{"compound": "the gas-phase reaction MoOBr3 + SiH4 → Mo(O)HBr2 + SiH3Br", "method": "r²SCAN-D4//PBE0-D3(BJ)", "remark": "not checked against measurements", "reaction enthalpy at 298 K [kJ/mol]": 28.3}
{"compound": "PZT 50/50 (Pb2ZrTiO6)", "space_group": "No. 160", "system": "Mo_Ti center, each chemical potential set to the energy per atom of the pure element", "method": "rev-vdW-DF2 with HSE06 band edges", "remark": "not checked against measurements", "formation energy with Fermi level in mid gap [eV]": 3.18, "most stable charge with Fermi level in mid gap [e]": 2}
{"compound": "the reaction WCl6(g) + 5 SiH4(g) → WSi2(s) + 3 SiCl2(g) + 10 H2(g)", "method": "ωB97M-V with measured sublimation enthalpies and rev-vdW-DF2's formation energy of the solid", "remark": "this method missed its lab check", "reaction enthalpy at 298 K [eV]": -2.21}
{"compound": "InGaZnO4 in a low-density amorphous state at 5.24 g/cm³", "system": "O atom (bonded to 2 In and 1 Ga; 3.45 Å from the defect) at interstitial H (charge -1; as H on metal; nearest metals Zn at 1.8 Å, In at 1.9 Å, Zn at 2.7 Å, Ga at 2.7 Å and In at 2.8 Å)", "method": "LAK on r²SCAN geometries", "remark": "such values missed their lab check; a learned potential made the glass; usually not the lowest form at this charge; includes a lasting rearrangement of the glass", "quadrupole coupling C_Q of ¹⁷O [MHz]": 5.11}
{"compound": "hydrogenated amorphous silicon carbonitride (SiCN:H) with 39% H (modelled as Si36N22C28H54)", "system": "reaction Si-N + NH3 → Si-NH2 + H-N of one molecule with one Si-N bond, mean over 3 typical bonds", "method": "rev-vdW-DF2 on r²SCAN+rVV10 geometries", "remark": "the same calculation in r2SCAN+rVV10 missed its lab check on reaction energies; the glass is a bond-switching model; at some sites the attacked bond doesn't fully break", "reaction energy (from the free gas and the empty glass, negative if favourable) [eV]": 1.12}
{"compound": "Si(100)-(2×1), with one Br on each dimer atom", "system": "one impact of a neutral 15 eV Ar atom, incident along the normal, on a line that passes 0.93 Å from Br 2.1 Å above the top and 0.70 Å from Si at the top, slab at 0 K, at the moment of the greatest force on the projectile", "method": "DFT-r2SCAN", "remark": "not checked against measurements; one trajectory, not a mean", "potential energy (relative to the slab at rest and the projectile far away) [eV]": 8.44}
{"compound": "AlN(10-10), with one NH2 on each top Al and one H on each top N", "system": "band of the bend of NH bonded to Al and Hf (mixed with the symmetric N-C stretch of CH3 bonded to N; the higher in wavenumber of 2 such; one mode per cell) at the reacting site after the step N-H* + Hf(NMe2)4 → N-Hf(NMe2)3* + HNMe2, 0.9 nm² cell", "method": "rev-vdW-DF2", "remark": "the product may have lower forms", "harmonic wavenumber [cm-1]": 929}
{"compound": "sapphire (aluminum oxide)", "system": "Sb_Al center", "method": "r²SCAN with HSE06 band edges", "remark": "a charge may not be stable; a further charge may be stable", "lowest stable charge [e]": -4}
{"compound": "Mo2N (fcc metal with ordered N in half of its octahedral holes)(001) / bcc Mo(110) junction", "system": "layers listed bottom to top, 3:8 commensurate supercell, up to 2.4% strain, close-packed directions misaligned by 8° between successive crystals", "method": "DFT-r2SCAN", "remark": "an idealized interface", "interlayer spacing (between the lower Mo2N and the upper Mo) [Å]": 2.28, "shortest N-Mo distance (between the lower Mo2N and the upper Mo) [Å]": 2.09, "shortest Mo-Mo distance (between the lower Mo2N and the upper Mo) [Å]": 2.49}
{"compound": "dissociation of aqueous [FeF(H2O)5]²⁺ into [FeF(OH)(H2O)4]⁺ and H⁺", "method": "r²SCAN-D4/SMD//B3LYP-D4 with 12 explicit outer waters", "remark": "the same calculation in ωB97M-V/SMD missed its lab check; the method's mean absolute error on like measurements is 2.6 log units", "pKa at 25 °C": -0.3}
{"compound": "orthorhombic tantalum(V) nitride", "system": "Ru_i center", "method": "DFT-r2SCAN", "Bader charge of the Ru atom (defect charge +6) [e]": 1.47, "Bader charge of the Ru atom (defect charge +5) [e]": 1.40, "Bader charge of the Ru atom (defect charge +4) [e]": 1.26, "Bader charge of the Ru atom (defect charge +2) [e]": 0.87, "Bader charge of the Ru atom (defect charge +1) [e]": 0.58, "Bader charge of the Ru atom (defect charge 0) [e]": 0.33}
{"compound": "gas-phase reaction BeH2 → BeH + H", "method": "PBE0-D3(BJ)", "Be-H distance to the leaving ligand in the reactant [Å]": 1.338, "total Wiberg-Mayer bond order to the leaving ligand": 0.53, "relaxed force constant of the bond that breaks [N/m]": 241, "Bader charge on the leaving ligand in the reactant [e]": -0.84, "electronic dissociation energy to unrelaxed fragments [kJ/mol]": 386}
{"compound": "nickel (Ni)", "space_group": "No. 225", "system": "O_i diffusion, path: the lowest for long-range travel", "method": "RPBE", "remark": "a rival form or path lies close; this method missed its lab check", "migration volume (positive if pressure raises the barrier) [Å³]": -0.2, "slope of the migration barrier with tensile biaxial strain in the (111) plane (minimum over orientations) [meV/%]": -96, "slope of the migration barrier with tensile biaxial strain in the (111) plane (maximum over orientations) [meV/%]": 36, "slope of the migration barrier with tensile strain under uniaxial stress along [100] [meV/%]": 1}
{"compound": "the gas-phase dissociative ionization e⁻ + ZnCl2(PMe3) → ZnCl2⁺ + PMe3 + 2 e⁻", "method": "PBE0-D3(BJ)//ωB97X-D3(BJ)", "remark": "not checked against measurements", "thermochemical threshold energy at 0 K [eV]": 12.57}
{"compound": "β-Si3N4", "space_group": "P63/m", "system": "Mn on Si's site, net spin 3 μB at charge 0 and 4 μB at charge -1", "method": "HISS", "remark": "this method missed its lab check", "transition level above valence band (0/-1) [eV]": 1.60, "transition level below conduction band (0/-1) [eV]": 5.03}
{"compound": "borophosphosilicate glass with a 3:2:14 molar ratio of boron to phosphorus to silicon (model composition Si28B6P4O75)", "system": "reaction Si-O + H2O → Si-OH + H-O of one molecule with one Si-O bond, a single typical 1.61 Å bond between the attacked Si (bound to 4 O) and the leaving O (bound to 2 Si, bond angle 144°)", "method": "transition-state theory on r²SCAN+rVV10", "remark": "not checked against measurements; the glass is a bond-switching model; other bonds change too; may be several orders of magnitude too high; includes the molecule's move from another atom, where it may react more easily; no tunnelling or back reaction", "log10 of the rate constant in s⁻¹ (once the molecule is beside the bond, 25 °C)": -20.7}
{"compound": "hydroxylated m-ZrO2(-111) slab with 4.5 bridge-bonded OH per nm² of surface", "system": "Hf atom (in C11H24HfN3; bonded to 3 N and 5 C, and to O of the surface) of reacted HfCp(NMe2)3 (turned into C11H24HfN3 (with H from the slab, on O)), surface coverage 0.75 nm⁻²", "method": "r²SCAN ΔSCF on r²SCAN+rVV10 geometries", "remark": "not checked against measurements; other products may be lower; less sure for a transition metal in a compound", "core-level Hf 4f7/2 binding-energy shift (relative to Hf bonded to 3 N and 5 C in gaseous HfCp(NMe2)3) [eV]": 0.08, "initial-state part of the Hf 4f7/2 shift (relative to Hf bonded to 3 N and 5 C in gaseous HfCp(NMe2)3) [eV]": 0.90, "final-state (screening) part of the Hf 4f7/2 shift (relative to Hf bonded to 3 N and 5 C in gaseous HfCp(NMe2)3) [eV]": -0.82}
{"compound": "a-InGaZnO (In:Ga:Zn = 3:2:1)", "system": "In atom (neighbours O at 2.08, 2.10, 2.17, 2.18 and 2.29 Å; nearest metal In at 3.20 Å; 2.25 Å from the defect) at an O vacancy (charge +1; the missing O was bonded to 3 In and 1 Ga; nearest metals Ga at 1.8 Å, In at 2.3 Å, In at 2.6 Å, In at 2.7 Å and In at 3.7 Å)", "method": "HSE06 on r²SCAN geometries", "remark": "a learned potential made the glass; this form is never the stable one in HSE06", "net s spin on the atom (in its PAW sphere) [electrons]": 0.021, "net p spin on the atom (in its PAW sphere) [electrons]": 0.015, "net d spin on the atom (in its PAW sphere) [electrons]": 0.006}
{"compound": "rhodium silicide (Rh2Si)", "space_group": "No. 62", "system": "V_Si center", "method": "PBEsol + transition-state theory with r²SCAN vibrations", "remark": "the same calculation in r2SCAN missed its lab check on diffusion in compounds; a lower path may exist", "log10 of the defect's own diffusion coefficient in cm²/s at 300 °C (along b)": -26.1}
{"compound": "SiO2 on 3C-SiC(001)", "system": "mean line of the regular C atoms inside the 3C-SiC in a stack", "method": "PBEsol ΔSCF on HSE06 geometries", "remark": "one small model of the interface", "core-level C 1s binding energy (from the valence band maximum of 3C-SiC, calibrated to one measured line) [eV]": 282.20}
{"compound": "aqueous-phase Si–C scission by HF in the Si(OH)3-CH2CH2SiH3 cluster model of SiC or SiCO", "system": "explicit solvation by 3 further H2O, 1 mol dm⁻³ etchant, by an associative mechanism", "method": "LC-ωPBE-D3(BJ)/SMD//B3LYP-D4", "remark": "this method missed its lab check; the change with temperature is unreliable", "log10 of the Eyring rate per bond in s⁻¹ (80 °C, 1 mol/L of etchant)": -13.4}
{"compound": "aqueous cleavage of the Si-C bond of Si(OH)3-CH=CH2 (a cluster model of a low-k film, as made or after a plasma) by HF2⁻", "system": "explicit solvation by 3 further H2O, 1 mol dm⁻³ etchant, by an associative mechanism", "method": "r²SCAN-D4/SMD//B3LYP-D4", "remark": "this method missed its lab check", "Gibbs energy barrier at 25 °C (largest rise from the reactants or any minimum reached first) [kJ/mol]": 99.1, "log10 of the Eyring rate per bond in s⁻¹ (25 °C, 1 mol/L of etchant)": -4.6}
{"compound": "2-atom Cu cluster on the Cu(111) surface", "system": "minimum-energy configuration found, non-reacted with the surface", "method": "DFT-PBEsol", "remark": "the same calculation in r2SCAN+rVV10 missed its lab check", "binding energy per atom against isolated adatoms (positive if bound) [eV]": 0.12, "energy to detach one atom as an isolated adatom [eV]": 0.24, "energy per atom relative to the bulk metal [eV]": 0.84, "binding energy per atom against free atoms (positive if bound) [eV]": 3.24}
{"compound": "ZrO2 with the monoclinic P21/c structure and dual cation substitution by Sc (6.25%) and Nb (6.25%)", "system": "fully relaxed, single Zr28Sc2Nb2O64 SQS", "method": "HSE06 on r²SCAN+rVV10 geometries", "remark": "not checked against measurements", "computed band gap (counting any defect levels) [eV]": 4.6}
{"compound": "Al-terminated NiAl(100) slab with Si substituted at one Al site 2.9 Å below the surface", "method": "rev-vdW-DF2", "remark": "this method missed its lab check on pure metals", "segregation energy (from the like site 5.7 Å deep, negative if this site is favored) [eV]": 0.11}
{"compound": "free pair of neutral calcium and lanthanum atoms", "system": "lowest-energy electronic state found", "method": "scalar-relativistic r²SCAN", "highest occupied orbital energy (0.6 Å apart) [eV]": -3.00, "highest occupied orbital energy (0.7 Å apart) [eV]": -2.39, "highest occupied orbital energy (0.8 Å apart) [eV]": -3.20, "highest occupied orbital energy (0.9 Å apart) [eV]": -3.17, "highest occupied orbital energy (1 Å apart) [eV]": -2.99, "highest occupied orbital energy (1.1 Å apart) [eV]": -3.00}
{"compound": "the reaction cyclo[C(CHCH)CHCHCHCH]* → cyclo[C(CCH)CHCHCHCH]* + H* on Mo(110)", "method": "RPBE//rev-vdW-DF2", "remark": "not checked against measurements", "reaction energy (each species adsorbed separately) [eV]": -0.38}
{"compound": "gaseous TaMeCl3⁻", "system": "triplet, anion of: trichloro(methyl)tantalum", "method": "PBE0-D3(BJ)//ωB97X-D3(BJ)", "remark": "the singlet is spin-contaminated, so the true gap may differ much; a ground state's spin is unsure", "electronic energy of the singlet relative to the triplet [eV]": 0.19}
{"compound": "the gas-phase dissociative electron attachment e⁻ + ScF → Sc + F⁻", "method": "PBE0-D3(BJ)//ωB97X-D3(BJ)", "remark": "not checked against measurements", "thermochemical threshold energy at 0 K [eV]": 2.93}
{"compound": "free pair of neutral beryllium and argon atoms", "system": "lowest-energy electronic solution found, vs. two non-interacting atoms", "method": "scalar-relativistic ωB97M-V", "remark": "not checked against measurements", "interaction energy (2.2 Å apart) [eV]": 0.842, "interaction energy (2.4 Å apart) [eV]": 0.535, "interaction energy (2.6 Å apart) [eV]": 0.327, "interaction energy (2.8 Å apart) [eV]": 0.190, "interaction energy (3 Å apart) [eV]": 0.105, "interaction energy (3.25 Å apart) [eV]": 0.043}
{"compound": "polar orthorhombic (Pca21) HfO2 with Be on 9.38% of the cation sites and compensating vacancies on 4.69% of the O sites", "system": "stress-free, one quasi-random Hf29Be3O61 cell, lowest unconstrained path found for polarization reversal in 32 formula units", "method": "HSE06 on r²SCAN+rVV10 geometries", "remark": "the polar phase is strongly distorted; a more distorted form of the stress-free polar phase is lower", "computed band gap (at the transition state) [eV]": 5.2}
{"compound": "adsorbed Si2H6 + adsorbed Cl → adsorbed SiH3SiH2 + adsorbed HCl on Si-terminated CoSi2(111)", "method": "RPBE//rev-vdW-DF2", "remark": "an adsorbed state has a lower form, perhaps behind a barrier; a lower minimum lies just before the saddle; DFT didn't follow the whole path", "activation barrier from the separately adsorbed reactants [eV]": 0.98}